First-principles data

formula & space group & method & result \\
\hline
US2O9 & P-1 & r2SCAN+rVV10 & formation energy -2.00 eV/atom \\
CuV$_2$O$_6$ & P-1, triclinic & HSE06, on the structure from r2SCAN+U, of the electrons alone, at long wavelengths & refractive index 2.122; birefringence 0.152 \\
LaAu$_3$Si$_2$ (311) surface & C2/m, monoclinic & r²SCAN & surface energy 0.97 J/m2 \\
ordered Hf$_{0.75}$Zr$_{0.25}$O$_2$ & P2, monoclinic & Miller's rule for second-harmonic generation (r2SCAN's χ⁽²⁾, scaled to HSE06's gap) & phase-matched effective d at 1064 nm in the best direction 0.43 pm/V \\